crystal & symmetry & case & method & remark & atomic volume [Å3/atom] \\
\hline
BiNSe$_2$F$_6$ & Cmmm, No. 65 & - & HSE06+D3 & doubtful: two programs disagree under rev-vdW-DF2 & 20 \\
RbClF & I4/mmm, No. 139 & - & DFT-LDA & - & 23 \\
Ag8Ni & I4/mmm & -1.5% biaxial strain in the (001) plane & r²SCAN+rVV10 & - & 16 \\
Hg$_3$MgS$_4$ & R3m, No. 160 & +2.4% biaxial strain parallel to (0001) & MS0 & - & 26 \\